DFT results

## HCOOH(a) → CHOH(a) + O(a) on the Ir(111) surface with a preadsorbed chlorine density of 7.8 atoms/nm², periodic surface cell of 1.03 square nanometres
r2SCAN+rVV10//rev-vdW-DF2 results
remark: the same calculation in rev-vdW-DF2 missed its lab check on clean surfaces' barriers; the layer rearranges into a higher form than its reference, and a lower one may exist; the search may have missed a lower arrangement of the layer; it binds differently on the clean surface
ΔE$_{TS}$ relative to the clean surface (gas-phase reference for both): 1.28 eV

## the (10-10) surface of wurtzite (P63mc) ZnO, with water at a chemical potential of -1.0 eV from a free molecule's energy at 0 K, lowest termination found
r2SCAN+rVV10 results
remark: this method missed its lab check
surface energy per unit area: 0.81 J m⁻²

## amorphous In-Zn oxide (In:Zn = 1:1), O atom (neighbours Zn at 1.90 Å (which has 4 O), Zn at 1.91 Å (4 O), Zn at 1.94 Å (4 O), Zn at 2.36 Å (5 O)), defect-free, quenched sample 5
LAK ΔSCF on r2SCAN geometries results
remark: not checked against measurements; a learned potential made the glass
ΔE$_{B}$(O 1s) with respect to the pristine-film O average: -0.49 eV

## tantalum nitride (Ta$_{4}$N$_{5}$) in I4/m, $\mathrm{Sn_{Ta}}$ defect, rich limits from the elemental reference phases or the onset of spontaneous vacancy formation, neglecting secondary compound phases
PBEsol on r2SCAN geometries results
remark: not checked against measurements
solution energy of Sn under Ta-rich conditions, relative to bulk Sn: 5.43 eV
solution energy of Sn under N-rich conditions, relative to bulk Sn: 2.60 eV